Computed values

PBEsol predicts that tetragonal AuFeV2 in #123 (at 4 gigapascals) has a density of states within about 0.2 eV of the Fermi level of 1.375 states/eV per atom, a mean Fermi velocity of 2.491 10⁵ m/s, a spin polarisation near the Fermi level of 12.88 % and a largest spin moment on one atom of 1.052 μB.